tetragonal BeAl2Se4 (I-4)
functional: r²SCAN shifted to the HSE06 gap
onset of direct absorption at 1 per μm: 3.79 eV
theoretical onset above band gap: 0.46 eV
onset of direct absorption at 10 per μm: 4.44 eV
direct absorption at 589 nm: 0.00 per μm
efficiency of an ideal solar cell 0.5 μm thick by direct absorption: 0.4 %

trigonal Zn2MnTe3 (P3m1)
functional: r²SCAN+rVV10
hole mass (in the ab plane): 0.45 m_e
hole mass (along c): 4.0 m_e

cubic Ba2MgSeO6 (Fm-3m)
functional: r²SCAN shifted to the HSE06 gap
refractive index at long wavelengths: 1.97
electronic permittivity: 3.87
refractive index at 589 nm: 2.01
onset of direct absorption at 1 per μm: 3.14 eV
theoretical onset above band gap: 0.49 eV
onset of direct absorption at 10 per μm: 5.06 eV

orthorhombic LaFe2GeN (Cmcm)
functional: r2SCAN
mean Bader charge (La): 1.68 e
mean Bader charge (Fe): 0.44 e
mean Bader charge (Ge): -0.95 e
mean Bader charge (N): -1.60 e

monoclinic La2RhPd (P21/m)
functional: r2SCAN
elastic constant (C44): 19.3 GPa
elastic constant (C55): 18.0 GPa
elastic constant (C66): 30.7 GPa
elastic constant (C15): 0.2 GPa
elastic constant (C25): -0.3 GPa
elastic constant (C35): -7.3 GPa

La2MgZn6 (P-3m1)
functional: r2SCAN
reflectance (450 nm): 64 %
reflectance (550 nm): 63 %
reflectance (633 nm): 65 %
reflectance (650 nm): 66 %

Ra2GdNbO6 (Fm-3m)
functional: r2SCAN
mean spins with what they induce (Gd): 7 μB

NiPt(CN)6 (Fm-3m)
functional: r2SCAN
mean Bader basin volume (Ni): 8.5 Å³
mean Bader basin volume (Pt): 14.4 Å³
mean Bader basin volume (C): 11.0 Å³
mean Bader basin volume (N): 19.4 Å³

hexagonal PdPtSi (P-62m)
functional: r2SCAN
states at the Fermi level per eV per atom of its element (Pd 4d): 0.11
states at the Fermi level per eV per atom of its element (Pt 5d): 0.11
states at the Fermi level per eV per atom of its element (Si 3p): 0.20

cubic BaSrHfZrO6 (F-43m)
functional: r2SCAN
bulk over shear modulus: 1.62
longitudinal sound speed: 6.57 km/s
transverse sound speed: 3.82 km/s
mean sound speed: 4.24 km/s
Debye temperature: 518 K
minimum lattice thermal conductivity: 1.3 W/(m K)

orthorhombic BaAlSi4O3N5 (Cmc21)
functional: r2SCAN
bulk over shear modulus: 1.82
longitudinal sound speed: 8.44 km/s
transverse sound speed: 4.75 km/s
mean sound speed: 5.28 km/s
Debye temperature: 671 K
minimum lattice thermal conductivity: 1.8 W/(m K)

monoclinic KBaB5O9 (P21/c)
functional: r2SCAN
mean Bader basin volume (K): 19.4 Å³
mean Bader basin volume (Ba): 24.9 Å³
mean Bader basin volume (B): 1.4 Å³
mean Bader basin volume (O): 15.7 Å³

Cs3Al2F9 (P63/mmc)
functional: r2SCAN
bulk over shear modulus: 2.15
longitudinal sound speed: 3.18 km/s
transverse sound speed: 1.70 km/s
mean sound speed: 1.90 km/s
Debye temperature: 218 K
minimum lattice thermal conductivity: 0.54 W/(m K)

CaAl2SiO4(OH)4 (I41/a)
functional: r2SCAN
mean Bader charge (Ca): 1.64 e
mean Bader charge (Al): 2.60 e
mean Bader charge (H): 0.58 e
mean Bader charge (Si): 3.31 e
mean Bader charge (O): -1.56 e

orthorhombic Y2TeO6 (P212121)
functional: r2SCAN
shear modulus: 67.5 GPa
Young's modulus: 175 GPa
Poisson ratio: 0.29
density: 5.61 g/cm³
hydrostatic bulk modulus: 141 GPa
universal anisotropy index: 0.04

hexagonal La3MnBi5 (P63/mcm)
functional: r²SCAN+rVV10
formation energy: -0.85 eV/atom